{"compound": "thallous selenate", "space_group": "Pnma", "method": "r²SCAN+rVV10", "magnetic moment [μ_B/atom]": 0.00}
{"compound": "LiSr3Bi4I2", "space_group": "I4/mmm", "method": "rev-vdW-DF2", "ΔE_f [eV/atom]": -0.95}
{"compound": "BaCd5", "space_group": "P6/mmm", "system": "wavelength: 250, thickness: 10", "method": "DFT (PBEsol)", "minimum plasma frequency over polarization directions [eV]": 4.71, "intermediate principal plasma energy normalized to the largest": 0.84, "spectral reflectance at 250 nm [%]": 61, "quasi-static Q_LSPR (−ε_1/ε_2) at 250 nm": 1.44, "CIELAB lightness": 88, "a* value": -1}
{"compound": "LaLuIClO6", "space_group": "P2_1/m", "system": "element: I", "method": "a learned potential, harmonic, on a structure that the potential relaxed and DFT didn't", "minimum optical mode frequency at Γ from a machine-learning force field (MLFF, imaginary modes negative) [1/cm]": 10, "highest Γ-point phonon frequency without LO-TO splitting (machine-learning potential) [1/cm]": 803, "phonon ω_min over cell-doubling q (ML potential, < 0 if imaginary) [1/cm]": 8, "imaginary soft-mode frequency from an ML potential (most negative value, 0 if none) [1/cm]": 0, "upper limit of the phonon spectrum predicted by an ML potential [1/cm]": 819, "average phonon frequency from a machine-learning interatomic potential [1/cm]": 350}